{"formula": "monoclinic NOTi3", "sg": "C2/m, no. 12", "xc": "r²SCAN, from the optical spectrum", "intraband plasma frequency [eV]": 3.06}
{"formula": "Ba2Sc2O5", "sg": "Ima2", "xc": "Meep, on r²SCAN with the gap of HSE06", "efficiency of one zone of a flat lens at a wavelength of 365 nm [%]": 57.9}
{"formula": "CuMgSe3", "sg": "C2/c", "xc": "r²SCAN, with independent particles", "optical constant k of the film at 365 nm": 0.95, "index of refraction of the film at 365 nm": 2.42}
{"formula": "Ta3Sn", "sg": "Pm-3n", "case": "(310) surface", "xc": "r²SCAN", "work function [eV]": 4.12}